Calculated properties

A surface O atom (bonded to 2 Al, and to Al of the adsorbate; accepting an H bond from O; 0.1 Å below the adsorbate-free surface's top heavy atom) beside the adsorbed product of the step O-AlMe(OiPr)* + H2O → O-Al(OH)(OiPr)* + CH4 (earlier: AlMe2(OiPr) monomer binds at O-H and loses Me as CH4) on hydroxyl-covered (0001) face of alpha-Al2O3 bearing 15.3 bridged OH groups per square nanometre (surface coverage 0.73 nm⁻²) was studied in PBEsol ΔSCF on r2SCAN+rVV10 geometries (remark: its lab check passed, but had no case like this; the product may have lower forms), where its BE(O 1s) relative to E_vac of the surface prior to adsorption (single-line experimental calibration) equals 533.98 eV and its O 1s core-level shift with respect to the substrate line equals -0.36 eV.